monoclinic HfO₂(001) fluorinated with 7.6 bridging F/nm², recoil ejection of Hf from the surface, kick 25° from the outward normal at a random open azimuth to the Hf atom, which has 4 Hf-O and 2 Hf-F bonds to the surface and lies 1.13 Å below the highest atom, 1.06 nm² cell at 0 K, one trajectory after a recoil of 30.67 eV, the departing fragment being the kicked atoms with any ligands that hung on them, less any that have broken away by r²SCAN molecular dynamics (remark: may be off, as the trajectory didn't conserve energy well) -> E⊥ of the departing fragment at 93.23 fs 4.46 eV, E⊥ of the departing fragment at 114.64 fs 6.30 eV, E⊥ of the departing fragment at 135.53 fs 3.87 eV, E⊥ of the departing fragment at 160.53 fs 3.23 eV, E⊥ of the departing fragment at 192.58 fs 2.08 eV, E⊥ of the departing fragment at 231.05 fs 0.84 eV